YRu3AlSn [P6/mmm] was studied in MACE-MPA-0 (machine-learned potential), where its formation energy per atom equals -0.25 eV atom⁻¹.

Within r2SCAN meta-GGA, TiWMn4 [P-3m1] is found to have an average DOS within approximately ±0.4 eV of the Fermi level of 1.227 states/eV per atom.

Within HSE06 hybrid DFT, NaCu2VS4 [P-42m] (+2.4% strain applied along the [110] axis) is found to have a computed band gap of 1.97 eV.

Y7In2Se3 [C2/m] was studied in DFT (PBEsol), where its average DOS within approximately ±0.4 eV of the Fermi level equals 0.859 states/eV per atom.